Simulation summary

formula  system  method  remark  result
the aqueous cleavage of the Ti-O bond of Ti(OH)3-OTi(OH)3 (a cluster model of TiO2) by OH⁻  6 further explicit waters, etchant at 1 mol/L, hydrolysis  ωB97M-V/SMD//B3LYP-D4  this method missed its lab check; the change with temperature is unreliable; the metal has fewer neighbors than in many solids, so may react far more easily than its film; the metal may hold too few waters; ωB97M-V's barriers on metals are below measured ones; forms with a further bridge, which can be much lower, were left out  free energy of activation ΔG_act (80 °C, max. rise from reactants or any prior minimum) 37.5 kJ mol⁻¹; per-bond log10 TST rate (rate in s⁻¹) for 1 M etchant at T = 80 °C 7.3
wurtzite gallium nitride  nickel interstitial, neutral, defect concentration 1 × 10²⁰ cm⁻³  PBEsol (partly with r²SCAN force constants) + T-matrix and Boltzmann transport  the same calculation in r2SCAN missed its lab check; rough, as an atom is too loosely held to be harmonic  mean phonon scattering rate at 1 THz due solely to defect-induced IFC changes 4.6 ns⁻¹; mean phonon scattering rate at 1.5 THz due solely to defect-induced IFC changes 4.5 ns⁻¹; mean phonon scattering rate at 2 THz due solely to defect-induced IFC changes 5.1 ns⁻¹; mean phonon scattering rate at 3 THz due solely to defect-induced IFC changes 43 ns⁻¹; mean phonon scattering rate at 4 THz due solely to defect-induced IFC changes 56 ns⁻¹; mean phonon scattering rate at 6 THz due solely to defect-induced IFC changes 69 ns⁻¹
pristine Ag(111)  ordered monolayer of the phosphonic acid C11H25O4P (R-PO(OH)2 → RPO3H* + ½ H2, R = 11-hydroxyundecyl)  r²SCAN+rVV10 on rev-vdW-DF2 geometries  not checked against measurements; a small difference, which magnifies errors  grafting energy per additional molecule between grafting densities of 3.47 and 3.97 nm⁻² (negative = favourable) -2.9 eV; grafting energy per additional molecule between grafting densities of 3.97 and 4.63 nm⁻² (negative = favourable) -2.3 eV
cleavage of the Zn–Te bond by HBr in water for the Zn(OH)(H₂O)₂-TeH cluster model of ZnTe  via initial addition of the incoming ligand to the metal, 1 M etchant as a preformed complex, 3 added explicit waters  ωB97M-V/C-PCM//B3LYP-D4  this method missed its lab check; the change with temperature is unreliable; the metal has fewer neighbors than in many solids, so may react far more easily than its film; the metal may hold too few waters; ωB97M-V's barriers on metals are below measured ones  log10 of the Eyring rate constant per bond (s⁻¹) at 80 °C and 1 M preassociated etchant 6.4